Simulation summary

r2SCAN+D3(BJ) predicts that Hf₂SnS₅Se in P3m1 ((0001) biaxial strain, ε = +3%) has a mean electron mass of 0.61 m_e.